* trigonal BaInCrF6 (barium indium chromium fluoride) (space group No. 156), neutral Cr vacancy defect (Vac(Cr)), 54-atom cell: r²SCAN total magnetic moment per cell 18 Bohr magnetons, maximum local spin moment 2.589 Bohr magnetons
* Fe2CoAl4 (space group I4/mmm), Ni substituting for Al, 1 in 16: HSE06 (remark: doubtful: the average over energy may be far from the value at the Fermi level itself, and can even change the other way) mean density of states in a window of roughly ±0.4 eV centred on E_F 0.303 states/eV per atom
* MnPt2Se6 (manganese platinum selenide), Se-site As (As(Se)) (next to 1 Mn and 2 Pt) in a sheet, 1 in 18: r2SCAN+rVV10 (remark: doubtful: the moment doesn't fit the electron count, so bands are partly filled on this k-mesh) total magnetic moment per cell 8.5 Bohr magnetons, maximum local spin moment 3.407 Bohr magnetons
* tetragonal NiNbO4 (nickel niobium oxide) (space group No. 109), (100) face, 9.8 Å film: HSE06 total magnetic moment per atom 0.17 μ_B/atom
* SrNi2Si2 (space group I4/mmm), (101) surface, 7.5 Å film: LDA (remark: doubtful: it includes the strain energy of another functional's geometry) surface energy per unit area 1.45 J m⁻²
* Li3LaAs2 (space group P-3m1), (10-10) surface, 14.9 Å film: r2SCAN+D3(BJ) surface energy per unit area 1.39 J m⁻²
* tetragonal YCoSb2 (yttrium cobalt antimonide) (space group No. 129), (101) face, 7.8 Å film: optB88-vdW (remark: doubtful: it includes the strain energy of another functional's geometry) surface energy per unit area 0.97 J m⁻²
* rhombohedral As2 C1 V2 (space group No. 166), 2D form, 2 layers: r2SCAN+rVV10 mean density of states in a window of roughly ±0.2 eV centred on E_F 0.641 states/eV per atom
* CaAuAl2 (space group Cmcm), (001) surface, 7.0 Å film: r²SCAN work function 4.02 eV
* Ti8N3O2 (space group C2/m): vdW-DF2 mean density of states in a window of roughly ±0.4 eV centred on E_F 0.684 states/eV per atom
* MgCd4SeTe4 (space group Cm), (010) surface, 6.8 Å film: r²SCAN electron affinity χ 3.59 eV
* Sr5S4Se (space group C2/m): r2SCAN+D3(BJ)-ATM (remark: doubtful) m_e* 0.41 mₑ
* Ga4AlP2As3 (space group P1), neutral P vacancy (next to 4 Ga), 30-atom cell: LAK calculated widest gap in the density of states around E_F 0.453 eV, calculated occupied-unoccupied gap 0.000 eV
* monoclinic Pd-In-Ga compound Pd4InGa5 (space group No. 8): PBEsol mean atomic volume 16.7 Å³ per atom
* tetragonal U-Ni-Sn compound U2Ni2Sn(100) surface (space group No. 127), 6.7 Å film: HSE06 total magnetic moment per atom 0.42 μ_B/atom
* rhombohedral Ga4 Hg1 P4 Se1(11-20) surface (space group No. 160), 7.8 Å film: HSE06 calculated energy band gap 2.10 eV
* tetragonal YFePdSi2 (yttrium iron palladium silicide) (space group No. 119): r²SCAN calculated energy band gap 0.00 eV
* Hf1 S2 Se2 V1, vanadium-site Bi (Bi(V)) in a sheet, 1 in 6: PBEsol ΔE_sub 2.15 eV
* tetragonal Fe-Rh-Ga compound FeRh5Ga4(110) surface (space group No. 123), 4.2 Å film: AM05 (remark: doubtful: it includes the strain energy of another functional's geometry) surface energy per unit area 1.87 J m⁻²
* monoclinic Pt2ZnSi2 (platinum zinc silicide) (space group No. 12): PBEsol mean density of states in a window of roughly ±0.2 eV centred on E_F 0.283 states/eV per atom
* RhCu7 (space group Fm-3m), neutral Rh-on-Cu antisite (next to 12 Cu), 32-atom cell: r²SCAN mean density of states in a window of roughly ±0.4 eV centred on E_F 0.590 states/eV per atom
* cubic Hf-Au-Cu compound HfAuCu4 (space group No. 216), Hf-site Sc (Sc(Hf)), 1 in 4: HSE06 mean density of states in a window of roughly ±0.4 eV centred on E_F 0.339 states/eV per atom
* K2Hf2BrCl5 (space group Amm2): PBEsol ΔH_f -1.53 eV atom⁻¹
* rhombohedral KNa2Cu3P2 (potassium sodium copper phosphide) (space group No. 166), Na-site Sr (Sr(Na)), 1 in 8: optB88-vdW (remark: doubtful: it includes the strain energy of another functional's geometry) ΔE_sub -0.47 eV
* tetragonal Y-Pt-Zn-Ga compound Y2Pt3ZnGa4 (space group No. 115), neutral Ga vacancy defect (Vac(Ga)) (site 3 of 3), 30-atom cell, from the pure elements: HSE06 (remark: doubtful: it includes the strain energy of another functional's geometry) defect formation energy 1.46 eV
* cubic Bi1 Cu6 P1 S8 (space group No. 216): LDA mean density of states in a window of roughly ±0.4 eV centred on E_F 0.367 states/eV per atom
* monoclinic H3 Li2 N2 Na1 (space group No. 6), N-site C (C(N)) (4-fold site), 1 in 8: r2SCAN+D3(BJ) (remark: doubtful) calculated widest gap in the density of states around E_F 1.034 eV
* tetragonal Sc-Zr-Zn compound ScZrZn2 (space group No. 123): r²SCAN mean density of states in a window of roughly ±0.2 eV centred on E_F 0.794 states/eV per atom, Fermi-surface average of v_F 2.578 10⁵ m/s
* triclinic Au-Ag-Zn compound Au5Ag4Zn4 (space group No. 2), neutral Au self-interstitial (Au(i)), 26-atom cell: HISS (remark: doubtful: the cell, or its vacuum, may be too small for this result) mean density of states in a window of roughly ±0.4 eV centred on E_F 0.208 states/eV per atom
* rhombohedral Bi1 Ge3 Sc8 Te4 (space group No. 166), neutral antisite Ge on the Te sublattice (Ge(Te)) (site 2 of 2), 32-atom cell, from the pure elements: PBEsol defect formation energy 1.72 eV
* HfZrTiS3Se3 (space group R3): LDA (remark: doubtful: it includes the strain energy of another functional's geometry) ΔH_mix relative to Zr2TiS3Se3 (R3) and Hf2TiS3Se3 (R3) 0.151 meV/atom
* rhombohedral As1 Ga3 In1 Sb3(11-20) surface (space group No. 160), 10.8 Å film: LDA electron affinity χ 4.23 eV